Pt2AuZn6 [C2/m], (100) surface, 8.1 Å film by r2SCAN meta-GGA -> density of electronic states g(E) within roughly 0.2 eV on either side of the Fermi level 0.326 states/eV per atom
Ag5Al2 (110) surface [No. 139], 4.3 Å slab by DFT-LDA (remark: doubtful) -> density of electronic states g(E) within roughly 0.2 eV on either side of the Fermi level 0.504 states/eV per atom
NbV5W4 (110) surface [No. 123], 8.6 Å slab by r2SCAN meta-GGA -> density of electronic states g(E) within roughly 0.2 eV on either side of the Fermi level 0.963 states/eV per atom
Zr2IrP (001) surface [No. 11], 14.1 Å slab by HSE06 hybrid DFT -> density of electronic states g(E) within roughly 0.2 eV on either side of the Fermi level 0.392 states/eV per atom
Ag5Cu3 (11-20) surface [No. 160], 4.2 Å slab by EV93 -> density of electronic states g(E) within roughly 0.2 eV on either side of the Fermi level 0.316 states/eV per atom
VRuNiGa (100) surface [No. 119], 3.8 Å slab by HSE06 hybrid DFT -> density of electronic states g(E) within roughly 0.2 eV on either side of the Fermi level 0.390 states/eV per atom
Mn3Ni [P63/mmc], (10-10) surface, 8.5 Å film by DFT (PBEsol) -> density of electronic states g(E) within roughly 0.2 eV on either side of the Fermi level 0.956 states/eV per atom
VAu (010) surface [No. 11], 4.1 Å slab by WC -> density of electronic states g(E) within roughly 0.2 eV on either side of the Fermi level 0.554 states/eV per atom
BaPd2Ge [P63/mmc], (11-20) surface, 6.6 Å film by BLYP -> density of electronic states g(E) within roughly 0.2 eV on either side of the Fermi level 0.686 states/eV per atom
NbWMo2 [Immm], (100) surface, 9.5 Å film by vdW-DF3-opt2 -> density of electronic states g(E) within roughly 0.2 eV on either side of the Fermi level 0.996 states/eV per atom
MoFe4 (001) surface [No. 139], 14.5 Å slab by TASK (remark: doubtful) -> density of electronic states g(E) within roughly 0.2 eV on either side of the Fermi level 0.647 states/eV per atom, spin polarization ratio near the Fermi energy -34.76 %, largest single-site spin moment (m_max) 3.314 Bohr magnetons
Sc5FeZn4 [No. 123] by DFT (PBEsol) -> density of electronic states g(E) within roughly 0.2 eV on either side of the Fermi level 0.848 states/eV per atom, VRH shear modulus G 46.10 GPa, VRH-averaged elastic modulus E 118.3 GPa, elastic modulus C11 139.2 GPa, elastic modulus C12 64.53 GPa, elastic modulus C13 73.62 GPa
Y2HfN3 (10-10) surface [No. 164], 8.6 Å slab by r2SCAN+SOC -> density of electronic states g(E) within roughly 0.2 eV on either side of the Fermi level 0.296 states/eV per atom
Sc3Ga [No. 221] by MS-PBEl -> density of electronic states g(E) within roughly 0.2 eV on either side of the Fermi level 1.661 states/eV per atom, avg. Fermi velocity vF 2.038 10⁵ m/s
Co2PtAl3, thin (110)-oriented layer, ca. 8 Å thick, in the ordered crystal's own setting, outermost Al sites occupied by Ga by r2SCAN meta-GGA -> density of electronic states g(E) within roughly 0.2 eV on either side of the Fermi level 0.409 states/eV per atom, spin polarization ratio near the Fermi energy -29.34 %, largest single-site spin moment (m_max) 1.222 Bohr magnetons
Nb5Mo [No. 123] by r2SCAN+SOC -> density of electronic states g(E) within roughly 0.2 eV on either side of the Fermi level 1.137 states/eV per atom
MgIn8, thin (001)-oriented layer, ~10 Å thick, outermost In replaced by Al by DFT (PBEsol) (remark: doubtful) -> density of electronic states g(E) within roughly 0.2 eV on either side of the Fermi level 0.379 states/eV per atom
Ta5W4Cu [No. 123] by SG4 -> density of electronic states g(E) within roughly 0.2 eV on either side of the Fermi level 0.825 states/eV per atom
CaRuRhC2 (100) surface [No. 119], 3.7 Å slab by DFT (PBEsol) -> density of electronic states g(E) within roughly 0.2 eV on either side of the Fermi level 0.490 states/eV per atom
Zr2NiAsP (11-20) surface [No. 194], 7.6 Å slab by HSE12 -> density of electronic states g(E) within roughly 0.2 eV on either side of the Fermi level 0.368 states/eV per atom
Ti2CF2 [P-3m1], sheet, 3 layers by r2SCAN+D3(BJ) -> density of electronic states g(E) within roughly 0.2 eV on either side of the Fermi level 0.353 states/eV per atom
LaYPd2In4 (010) surface [No. 38], 11.4 Å slab by v2-sregTM (remark: doubtful) -> density of electronic states g(E) within roughly 0.2 eV on either side of the Fermi level 0.557 states/eV per atom
YNi2Zn4, (100) film, about 10 Å thick (on the ordered crystal's own axes) by mBEEF -> density of electronic states g(E) within roughly 0.2 eV on either side of the Fermi level 0.502 states/eV per atom
Pd5Ni [No. 123] by DFT (PBEsol) -> density of electronic states g(E) within roughly 0.2 eV on either side of the Fermi level 1.749 states/eV per atom, spin polarization ratio near the Fermi energy -37.93 %, VRH shear modulus G 66.83 GPa, VRH-averaged elastic modulus E 180.8 GPa, elastic modulus C11 307.8 GPa, elastic modulus C12 126.9 GPa
Mo2Pd3, (001) film, about 10 Å thick ({100} on the underlying cubic axes), with Ag for the outermost Pd by OFR2 -> density of electronic states g(E) within roughly 0.2 eV on either side of the Fermi level 1.007 states/eV per atom
TiNb5Mo6 [Immm], (001) surface, 20.3 Å film by HSE06 hybrid DFT -> density of electronic states g(E) within roughly 0.2 eV on either side of the Fermi level 0.724 states/eV per atom
Ba3Al2Sn2, (100) film, about 11 Å thick, with Ga for the outermost Al by DFT (PBEsol) -> density of electronic states g(E) within roughly 0.2 eV on either side of the Fermi level 0.990 states/eV per atom
L21 ScPd2Ga (110) surface, 15.6 Å slab by HSE06 hybrid DFT -> density of electronic states g(E) within roughly 0.2 eV on either side of the Fermi level 0.421 states/eV per atom
Ni2H [No. 164] by MVS -> density of electronic states g(E) within roughly 0.2 eV on either side of the Fermi level 1.359 states/eV per atom, avg. Fermi velocity vF 1.924 10⁵ m/s, spin polarization ratio near the Fermi energy -79.99 %, largest single-site spin moment (m_max) 0.516 Bohr magnetons
CaSc2Pt3 [No. 123] by DFT (PBEsol) -> density of electronic states g(E) within roughly 0.2 eV on either side of the Fermi level 0.541 states/eV per atom
MgNiSn2 (100) surface [No. 65], 6.9 Å slab by r2SCAN meta-GGA (remark: doubtful) -> density of electronic states g(E) within roughly 0.2 eV on either side of the Fermi level 0.617 states/eV per atom
BaZn2InSn (100) surface [No. 129], 4.6 Å slab by HSE06 hybrid DFT -> density of electronic states g(E) within roughly 0.2 eV on either side of the Fermi level 0.487 states/eV per atom